Simulation summary

According to HSE06@PBE, a (11-20)-oriented surface of rhombohedral Ga2O3 (gallium sesquioxide) [R-3] (5.1 Å thin film) has an electron affinity (EA) of 4.9 eV. As measured, Ga2O3 (β) has an electron affinity of 4 eV (bulk).

At the TPSS level, the (100) surface of CsRbO2 [Imm2] (10.5 Å film) shows an electron affinity (EA) of 0.9 eV.